{"formula": "oxidation of the Si-Si bond in the silicon cluster model SiH(SiH₃)(OH)-SiH₃ by aqueous H₂O₂/HF", "case": "3 further explicit waters, etchant at 1 mol/L, its parts already together, one-step oxidation", "xc": "PBE0-D3(BJ)/SMD//B3LYP-D4", "remark": "this method missed its lab check", "ΔG of the reactant complex vs. separated reactants (25 °C) [kJ mol⁻¹]": 13.4, "activation Gibbs energy ΔG‡ with respect to separated reactants, 2 Si–O bonds forming as Si–Si and O–O bonds break, with 3 H transfers, 25 °C [kJ mol⁻¹]": 86.9, "G(product complex) − G(separated reactants) at 25 °C [kJ mol⁻¹]": -492.5}
{"formula": "Ge-O bond breaking in the cluster Ge(GeH₃)₂(OH)-OGeH₃, modelling the native oxide of germanium, by H₃PO₄ in aqueous solution", "case": "3 further explicit waters, etchant at 1 mol/L, associative path", "xc": "ωB97M-V/SMD//B3LYP-D4", "remark": "this method missed its lab check", "ΔG of the reactant complex vs. separated reactants (25 °C) [kJ mol⁻¹]": 6.2, "Gibbs free energy difference ΔG at 25 °C of transition state 1 (Ge-O formation accompanied by H transfer) with respect to the sum of the isolated reactants [kJ mol⁻¹]": 39.4, "free-energy difference at 25 °C (first intermediate, an adduct, minus separated reactants) [kJ mol⁻¹]": 15.6, "Gibbs free energy of the second transition state (H transfer) relative to the separated reactants at 25 °C [kJ mol⁻¹]": 31.1, "ΔG(IM2) relative to isolated reactants (adduct, T = 25 °C) [kJ mol⁻¹]": 27.8, "Gibbs energy ΔG at 25 °C of the third TS referenced to the separated reactants (Ge–O bond rupture accompanied by 2 hydrogen transfers) [kJ mol⁻¹]": 30.8}
{"formula": "aqueous oxidation of the Si-Ge bond of Si(OH)-Ge at a corner of a ten-atom cage cut from silicon and capped with H, as on a (111) face, with Si elsewhere (a cluster model of SiGe) by H2O2", "case": "3 further explicit waters, etchant at 1 mol/L, multistep oxidation", "xc": "LC-ωPBE-D3(BJ)/SMD//B3LYP-D4", "remark": "this method missed its lab check", "ΔG of the reactant complex vs. separated reactants (25 °C) [kJ mol⁻¹]": 17.8, "free-energy difference at 25 °C (first intermediate, an adduct, minus separated reactants) [kJ mol⁻¹]": 86.4, "Gibbs free energy of the second transition state (H transfer) relative to the separated reactants at 25 °C [kJ mol⁻¹]": 91.1, "ΔG(IM2) relative to isolated reactants (adduct, T = 25 °C) [kJ mol⁻¹]": 82.8, "Gibbs energy of the third transition state relative to the separated reactants (Ge-O forms, Si-Ge breaks, O-O breaks and 3 H transfers, 25 °C) [kJ/mol]": 114.7, "G(product complex) − G(separated reactants) at 25 °C [kJ mol⁻¹]": -408.5}
{"formula": "HF-induced splitting of NbO(OH)₂-ONbO(OH)₂ (Nb₂O₅ model cluster) at its Nb–O bond with H₃O⁺ as co-reactant under aqueous conditions", "case": "3 further explicit waters, etchant at 1 mol/L, its parts already together, a path on which the metal first binds the new group", "xc": "PBE0-D3(BJ)/SMD//B3LYP-D4", "remark": "this method missed its lab check; a structure keeps a stray imaginary mode; includes the metal's uptake of water; the metal may hold too few waters; forms with a further bridge, which can be much lower, were left out", "ΔG of the reactant complex vs. separated reactants (25 °C) [kJ mol⁻¹]": -20.4}
{"formula": "aqueous cleavage of the Sn-O bond of Sn(OH)₃-OSn(OH)₃ (a cluster model of SnO₂) by oxalic acid", "case": "3 further explicit waters, etchant at 1 mol/L, a path on which the metal first binds the new group", "xc": "ωB97M-V/SMD//B3LYP-D4", "remark": "this method missed its lab check; includes the metal's uptake of water; the metal may hold too few waters; forms with a further bridge, which can be much lower, were left out", "ΔG of the reactant complex vs. separated reactants (25 °C) [kJ mol⁻¹]": -75.5, "free energy of the Sn–O bond-forming transition state TS1 relative to the isolated reactants at 25 °C [kJ mol⁻¹]": -74.3, "relative Gibbs energy of intermediate 1 (bond intact, new group other than H2O on the metal center, 25 °C, separated reactants = 0) [kJ mol⁻¹]": -104.6, "free energy of the second transition state (formation of the Sn–O bond) relative to the isolated reactants at 25 °C [kJ mol⁻¹]": -84.3, "ΔG of the second intermediate vs. separated reactants (bond intact, new ligand other than H2O on the metal, 25 °C) [kJ mol⁻¹]": -154.5, "G(product complex) − G(separated reactants) at 25 °C [kJ mol⁻¹]": -127.0}
{"formula": "the aqueous cleavage of the Hf-O bond of Hf(OH)3-OY(OH)2(H2O) (a cluster model of doped or mixed HfO2) by H3PO4", "case": "3 further explicit waters, etchant at 1 mol/L, a path on which the metal first binds the new group", "xc": "LC-ωPBE-D3(BJ)/SMD//B3LYP-D4", "remark": "this method missed its lab check; includes the metal's uptake of water; the metal may hold too few waters; forms with a further bridge, which can be much lower, were left out", "ΔG of the reactant complex vs. separated reactants (25 °C) [kJ mol⁻¹]": -159.9, "free energy of the Hf–O bond-forming transition state TS1 relative to the isolated reactants at 25 °C [kJ mol⁻¹]": -130.8, "relative Gibbs energy of intermediate 1 (bond intact, new group other than H2O on the metal center, 25 °C, separated reactants = 0) [kJ mol⁻¹]": -192.4, "ΔG of the second intermediate vs. separated reactants (bond intact, new ligand other than H2O on the metal, 25 °C) [kJ mol⁻¹]": -166.2, "Gibbs free energy change from the isolated reactants to transition state 3 (hafnium–oxygen bond scission) at 25 °C [kJ mol⁻¹]": -152.3, "G(product complex) − G(separated reactants) at 25 °C [kJ mol⁻¹]": -162.1}
{"formula": "OH⁻-mediated Si–N bond scission in the SiCN model cluster SiF₃-NHCH₃ in water", "case": "3 further explicit waters, etchant at 1 mol/L, associative path", "xc": "ωB97M-V/C-PCM//B3LYP-D4", "remark": "this method missed its lab check", "ΔG of the reactant complex vs. separated reactants (25 °C) [kJ mol⁻¹]": 34.7, "free energy of the Si–O bond-forming transition state TS1 relative to the isolated reactants at 25 °C [kJ mol⁻¹]": 34.2, "free-energy difference at 25 °C (first intermediate, an adduct, minus separated reactants) [kJ mol⁻¹]": 12.0, "ΔG(IM2) relative to isolated reactants (adduct, T = 25 °C) [kJ mol⁻¹]": -70.6, "G_rel of the 3rd TS (3 H transfers, T = 25 °C, separated reactants as reference) [kJ mol⁻¹]": -27.8, "relative Gibbs energy of intermediate 3 (adduct, 25 °C, separated reactants = 0) [kJ mol⁻¹]": -73.1}
{"formula": "aqueous cleavage of the Ti-N bond of Ti(OOH)(OH)2-NHTi(OH)3 (a cluster model of titanium nitride in peroxide) by HF2⁻", "case": "3 further explicit waters, etchant at 1 mol/L, a path on which the metal first binds the new group", "xc": "ωB97M-V/SMD//B3LYP-D4", "remark": "this method missed its lab check; includes the metal's uptake of water; the metal may hold too few waters; forms with a further bridge, which can be much lower, were left out", "ΔG of the reactant complex vs. separated reactants (25 °C) [kJ mol⁻¹]": -8.4, "free energy of the Ti–F bond-forming transition state TS1 relative to the isolated reactants at 25 °C [kJ mol⁻¹]": -1.3, "Gibbs free energy of the intermediate (bond intact, new non-water ligand on the metal) relative to the separated reactants at 25 °C [kJ mol⁻¹]": -49.4, "G(product complex) − G(separated reactants) at 25 °C [kJ mol⁻¹]": -116.7}